Within PBE+D3(BJ), WPI (P-6m2) is found to have an atomic volume of 19.7 Å3/atom.
Al3PAsSb (P3m1, trigonal) was studied in DFT-PBE, where its C33 equals 130.5 GPa, its C44 equals 32.26 GPa, its Poisson's ratio νH in the Hill approximation equals 0.256, its calculated Vickers hardness (empirical relation) equals 5.567 GPa, its longitudinal wave velocity of the polycrystalline aggregate equals 5.699 km/s and its speed of sound (shear waves, polycrystal) equals 3.265 km/s.
InGaCl2Br2 (C2/m) (+1% biaxial strain in the (100) plane) was studied in rev-vdW-DF2, where its distance from indium to the furthest atom in its first coordination sphere equals 3.739 Å and its εzz (z normal to the (100) plane) equals -1.078 %.
TiMoS4 (P-6m2, hexagonal) was studied in GFN1-xTB (tight binding) (remark: doubtful: it relaxed to a cell whose proportions differ from the given one's by over 8%), where its K0 equals 54 GPa.
ordered NbS1.25Se0.75 (P3m1, trigonal) (under biaxial strain of +1% in the (0001) plane) was studied in GFN1-xTB (tight binding), where its atomic volume equals 16.8 Å3/atom.
Within DFT-PBE, Hf2SnSiO8 (I-4m2, tetragonal) is found to have an electron effective mass of 0.54 m₀.
Within EAM (force field), PdPtNi2 (Pmm2, orthorhombic) (remark: without LO-TO splitting) is found to have a highest Γ-point phonon frequency of 257 cm⁻¹.
monoclinic InSe (C2/m) was studied in PBE+D3(BJ), where its a-axis lattice constant equals 11.85 Å, its length of lattice vector b equals 4.128 Å, its c equals 4.504 Å, its crystallographic density Dx equals 6.252 g/cm^3, its average nearest-neighbour interatomic distance equals 2.683 Å and its lattice parameter β (conventional cell) equals 110.8 °. In experiments on InSe (rhombohedral, R3m), the density is 5.59 g/cm³.
TiSe2O6 (P21/c) was studied in PBE0, where its calculated smallest direct gap equals 4.700 eV.
Within SevenNet-0 (machine-learned potential), Pb2HfTiO6 (Fm-3m, cubic) is found to have an E_form of -2.45 eV/atom.
Within PET-OMAD-S (machine-learned potential), Ti4InAlC2 (P-6m2, hexagonal) (under biaxial strain of -1.5% in the (0001) plane) is found to have an atomic volume of 13.8 Å3/atom.
Within GFN1-xTB (tight binding), ordered Ge0.4Si0.6C (P3m1, trigonal) (under biaxial strain of +3% in the (0001) plane) is found to have an atomic volume of 12.3 Å3/atom.